cubic Laves phase LaRh2 / DFT-PBE / magnetization M 0.0 μB per atom
ordered BiBr0.25Cl0.75 (space group Cm) / r2SCAN+D4 / magnetization M 0.0 μB per atom
H6 Mg2 Os1 (space group R-3) / r2SCAN+rVV10 / magnetization M 0.0 μB per atom
Al1 H4 K1 (space group Cmcm) / DFT (r2SCAN) / magnetization M 0.0 μB per atom